Calculated properties

We ran r2SCAN on LaVO2(IO3)4·H2O in P2_1, #4 and found that its La 5d electron count per atom (filled states) is 1.1, its band center ε_5d − E_VBM of occupied La states is -3.06 eV, its La 4f electron count per atom (filled states) is 0.2, its band center ε_4f − E_VBM of occupied La states is -1.85 eV, its V 3d electron count per atom (filled states) is 2.9 and its band center ε_3d − E_VBM of occupied V states is -2.77 eV. When LaFe2P2 in I4/mmm, #139 is calculated with r2SCAN, the La 5d electron count per atom (filled states) is 2.2, the La 4f electron count per atom (filled states) is 0.2, the occupied La 4f band centre relative to EF is -2.13 eV, the Fe 3d electron count per atom (filled states) is 6.8, the occupied Fe 3d band centre relative to EF is -2.87 eV and the P 3p electron count per atom (filled states) is 3.8.